Crystal	Symmetry	Case	Theory	Remark	Result
NpSi3	P4/mmm, no. 123	-	LDA	-	electronic density of states near the Fermi level (within about 0.4 eV) 1.171 states/eV per atom; Voigt–Reuss–Hill shear modulus 106.7 GPa; E_Hill 250.8 GPa; C11 231.7 GPa; C12 82.32 GPa; C13 66.10 GPa
Hf2Co3Ni4	C2/m, no. 12	-	SevenNet-l3i5 (machine-learned potential)	-	lowest zone-center optical phonon frequency (negative if imaginary) 81.11 cm⁻¹
MgGe2O5	P-1, no. 2	-	G0W0+BSE	-	n_BSE(589 nm) 1.835
InBiS2	R-3m	-	MACE-MPA-0 (machine-learned potential)	-	formation enthalpy -0.38 eV/atom
Co4Mn3	R-3m, no. 166	-	PBEsol	-	formation enthalpy 0.04 eV/atom
BaLaFe2O5	P4/mmm	spins ferromagnetic	MS-B86bl	-	magnetization M 0.91 Bohr magnetons per atom
UIrGa5	P4/mmm	+1.5% uniaxial strain along [100], other dimensions held	PBEsol+SOC	-	electronic density of states near the Fermi level (within about 0.2 eV) 0.691 states/eV per atom
Li2CdSiSe4	Pmn2_1, no. 31	-	r2SCAN	-	median of the energy distribution of optical transitions 6.324 eV
Ta6NiPt	Pm-3, no. 200	-	PET-OMat-S (machine-learned potential)	-	bulk modulus 202 GPa
TaNiGa	P-62m, no. 189	-	SevenNet-l3i5 (machine-learned potential)	doubtful: it relaxed to a cell whose proportions differ from the given one's by over 8%	atomic volume 14.4 A^3/atom
Ti5NbIr6	Immm, no. 71	with the lattice vectors of Ti5NbCo6	PBEsol	-	electronic density of states near the Fermi level (within about 0.4 eV) 0.533 states/eV per atom; Voigt–Reuss–Hill shear modulus 162.1 GPa; E_Hill 435.7 GPa; isotropic Poisson ratio (VRH) 0.344; longitudinal wave velocity of the polycrystalline aggregate 6.487 km s⁻¹; transverse sound velocity vt of the polycrystalline aggregate 3.164 km s⁻¹
Y5P4S	Immm, no. 71	-	PET-OMat-S (machine-learned potential)	-	lowest zone-center optical phonon frequency (negative if imaginary) 89.98 cm⁻¹
KCdCO3Cl	P-6m2	-	LDA	doubtful	hole effective mass (harmonic mean over directions) 5.315 m_e
AuAlSnSe4	I-4, no. 82	-	PBEsol	without LO-TO splitting	highest phonon wavenumber at q = 0 (without LO–TO splitting) 352 cm⁻¹
Hf3Ni	I4/mmm	-	PBEsol	-	electronic density of states near the Fermi level (within about 0.2 eV) 1.150 states/eV per atom
Nb2MnAu9	P4/mmm, no. 123	-	r2SCAN	-	electronic density of states near the Fermi level (within about 0.4 eV) 0.711 states/eV per atom; degree of spin polarisation around EF -5.70 %; highest spin moment of any atom 4.354 μ_B
Cu4Al2InBS8	C2, no. 5	-	r2SCAN	-	unit cell dimension a 7.422 Å; unit cell dimension b 10.34 Å; c-axis lattice parameter 7.454 Å; theoretical density 4.008 g/cm³; average nearest-neighbor distance 2.183 Å; conventional unit-cell parameter β 90.27 °
Sc3Ag2In	P4/mmm, no. 123	with the lattice vectors of Sc3Zn2In	HSE06	-	electronic density of states near the Fermi level (within about 0.2 eV) 0.464 states/eV per atom
HfPtNi4	F-43m, no. 216	strained +1.12% in shear between [001] and [110]	PBEsol	-	electronic density of states near the Fermi level (within about 0.2 eV) 1.006 states/eV per atom; ΔE vs. the undeformed cell 0.565 meV atom⁻¹; shearing stress 1.272 GPa
YbScRh2Te2	P-4m2	-1% biaxial strain in the (001) plane	MS2	-	electronic density of states near the Fermi level (within about 0.2 eV) 0.545 states/eV per atom
Ni4AgAl3	P4/mmm, no. 123	-	MS-B86bl	-	electronic density of states near the Fermi level (within about 0.2 eV) 0.550 states/eV per atom
TaW3Se7Te	P3m1, no. 156	-	rev-vdW-DF2	-	electronic density of states near the Fermi level (within about 0.4 eV) 0.272 states/eV per atom
ordered SnS0.5Te0.5	P4/mmm, no. 123	-	LDA	-	atomic volume 27.5 A^3/atom
Ti2RhAl2	R3m, no. 160	-	PBEsol	-	atomic volume 15.6 A^3/atom